DFT results

compound & symmetry & method & interband contribution to ε2 at 0.5 eV & interband contribution to ε2 at 0.75 eV & interband contribution to ε2 at 1 eV & interband contribution to ε2 at 1.25 eV & interband contribution to ε2 at 1.5 eV & interband contribution to ε2 at 2 eV \\
\hline
La2Mg4RhPt & Amm2 & DFT (r2SCAN) & 61 & 43 & 29 & 22 & 22 & 21 \\